Simulation summary

HfSiO4 with an Os metal gate; r2SCAN with HSE06 band edges (remark: a learned potential made the glass; doubtful); p-type Schottky barrier 4.13 eV